At the vdW-DF-cx level, monoclinic KNaLi2Be4P4 (C2/m, #12) (remark: doubtful: it includes the strain energy of another functional's geometry) shows an energy of mixing from NaLiBe2P2 and KLiBe2P2 in the P-3m1 structure of 10.62 meV/atom.